1. 3C-GaP, $\mathrm{W_{Ga}}$, charge -1, atom: P with 1 W at 2.33 Å and 3 Ga at 2.36 Å, 2.3 Å from the defect: r2SCAN P Bader charge q (ground state) -0.80 e, Δq$_{Bader}$(P) relative to the pristine bulk 0.00 e
2. zinc-blende InP [F$\bar{4}$3m], $\mathrm{P_{In}}$–$\mathrm{P_{In}}$, charge 0, atom: P with 3 In at 2.52 to 2.53 Å, 2.2 Å from the defect: r2SCAN P Bader charge q (ground state) -0.72 e, Δq$_{Bader}$(P) relative to the pristine bulk 0.10 e